DFT results

Within DFT (PBEsol), the band of the bend of GeH bonded to three Ge (6 modes per cell) at the reacting site after the step H2S(g) → SH* + H* (at two bonded surface atoms (bare Ge and bare Ge)) on (110)-oriented germanium with hydrogen surface termination outside the reaction site (1.4 nm² cell) (remark: not checked against measurements; the product may have lower forms) is found to have an infrared band strength per cell for out-of-plane polarisation of 3.2 km/mol. a freestanding (111)-oriented ZrO2 thin film 2 cation layers thick, cut from the ferroelectric orthorhombic Pca2_1 phase (polar axis c, with 4 × (O replaced by 2 F) on each face per 46 Å² cell, faces named by its polarization as cut) was studied in r²SCAN+rVV10 (remark: not checked against measurements; the film left that phase as it relaxed, and what it became depends on the search; the phase may yet survive in DFT), where its area-normalized excess energy ΔE/2A (average of both faces, relative to the crystal and free HF and H2O at 0 K) equals -1.090 J m-2, its ΔE vs. bulk m-phase (P21/c) and free HF and H2O at 0 K equals -743.5 meV per cation, its ΔE_rxn per O exchanged for 2 F (clean-slab reference, HF consumed, H2O formed, negative if favored) equals -1.815 eV and its vacuum level difference between the polar faces (positive minus negative) equals 0.43 eV. one Nb atom on free-standing monolayer GaS with one S vacancy in the upper face (where it lands from below) was studied in r²SCAN+rVV10 (remark: this method missed its lab check; the atom pulls one of the sheet's from its place), where its height above the mid-plane of the sheet equals -1.96 Å. Within PBE0-D3(BJ)//ωB97X-D3(BJ), gaseous Ni(MeCp)F (name: fluoro(methylcyclopentadienyl)nickel) (remark: the singlet is spin-contaminated, so the true gap is probably about twice this) is found to have a triplet-to-singlet electronic energy change of 0.48 eV. dissociation of adsorbed cyclo[CH2CH2CH2CH2CH2CH2] into cyclo[CH2CH2CH2CH2CH2CH]* and H* on Ru(10-15) was studied in RPBE//rev-vdW-DF2, where its E_TS relative to the gas-phase reactant equals 1.01 eV. gaseous Hf(NH3) (name: amminehafnium) was studied in ωB97X-D3(BJ), where its Hf–N interatomic distance equals 2.428 Å. Within r²SCAN+rVV10, the band of the symmetric C-H stretch of CH3 bonded to Si (one mode per cell) at the reacting site after the step SiH3CH3(g) → SiH2CH3* + H* (at an adatom and the nearest rest atom (bare Si and bare Si)) on clean Si(111)-2×2 with adatoms (1.5 nm² cell) (remark: the product may have lower forms) is found to have an average length of the bonds undergoing the stretching vibration of 1.093 Å and a k_∥ (Cartesian, interatomic, along the bond) of 30.3 eV/Å². Within PBE0-D3(BJ)/SMD//B3LYP-D4, Si–O bond scission by HF2⁻(aq) in the As-doped oxide cluster model SiF3-OAs(OH)2 (3 further explicit waters, etchant at 1 mol/L, associative path) (remark: this method missed its lab check) is found to have a Gibbs free energy of the third intermediate (adduct) relative to the separated reactants at 25 °C of -19.4 kJ mol⁻¹, a Gibbs energy of the fourth transition state relative to the separated reactants (Si-F forms and H transfer, 25 °C) of 7.9 kJ/mol, a Gibbs free energy of the fourth intermediate (adduct) relative to the separated reactants at 25 °C of -16.2 kJ mol⁻¹, a G(fifth intermediate, adduct) − G(separated reactants) at 25 °C of -34.2 kJ mol⁻¹, a free energy of the sixth transition state (Si-O bond breaking) relative to the isolated reactants at 25 °C of -15.2 kJ mol⁻¹ and a relative free energy of the product complex (PC) at 25 °C, with the sum of the isolated reactants set to zero of -42.8 kJ mol⁻¹. Within HSE06 (partly with r²SCAN force constants) + T-matrix and Boltzmann transport, the F interstitial (F_i) in β-gallium(III) oxide in C2/m, no. 12 (charge -1, no free-carrier scattering, 1e20 defects/cm³) (remark: the same calculation in r2SCAN missed its lab check on dopants that give free carriers; the defect's scattering is probably a little low; the longest shear waves are probably too slow) is found to have an average defect scattering rate of 1 THz phonons from the force-constant difference alone of 0.24 ns⁻¹. Within optB88-vdW//rev-vdW-DF2, the reaction 27/2 NiSi2(s) + Ni(dmap)2(g) → 1/2 Si3N4(s) + 29/2 NiSi(s) + SiO2(s) + 10 SiC(s) + 12 H2(g) (dmap: 1-dimethylamino-2-propoxide) (remark: this method missed its lab check, putting depositions too far uphill) is found to have a ΔE_rxn (electronic) of -14.07 eV, a Gibbs free energy change at 200 °C for gaseous reactants and products each at 1 bar of -22.19 eV, a Gibbs free energy change at 300 °C for gaseous reactants and products each at 1 bar of -23.32 eV and a Gibbs free energy change at 400 °C for gaseous reactants and products each at 1 bar of -24.49 eV. wz-Al0.75Sc0.25N:Ca,Zr with 4.17% Ca and 4.17% Zr as percentages of all cation sites (stress-free, one quasi-random Al32Sc12Zr2Ca2N48 cell, lowest unconstrained path found for polarization reversal in 48 formula units) was studied in HSE06 on r²SCAN+rVV10 geometries, where its theoretical energy band gap (at the transition state) equals 3.8 eV. Within ωB97X-D3(BJ), the gas-phase oxidative addition CoCp(CO) + CH3CH2I → Co(C2H5)CpI(CO) is found to have a q_Hirshfeld(Co) in the product of 0.07 e.